Calculated properties

r2SCAN predicts that an H atom (neighbours Zn at 1.72 Å (which has 4 O), In at 1.94 Å (5 O); nearest O at 2.50 and 2.52 Å) at an O vacancy holding one H (charge +1; as H on metal; the missing O was bonded to 3 In and 1 Zn; nearest metals Zn at 2.1 Å, In at 2.1 Å, In at 2.6 Å, In at 2.8 Å and Ga at 3.0 Å) in amorphous-phase InGaZnO4 (remark: such values missed their lab check, which had only other elements; a learned potential made the glass; the structure isn't a minimum in HSE06; the sign means little, as η is near 1) has a ²H QCC (C_Q) of 0.036 MHz and an asymmetry parameter of the nuclear quadrupole interaction of 0.95.